- [RuI(H2O)5]²⁺(aq), octahedral, doublet: B3LYP-D4/C-PCM with 12 explicit outer waters av. Ru–I bond distance 2.695 Å, Ru–water bond distance (avg.) 2.074 Å, count of donated hydrogen bonds to outer-sphere water 10, number of hydrogen bonds donated to the solute by outer-shell water molecules 1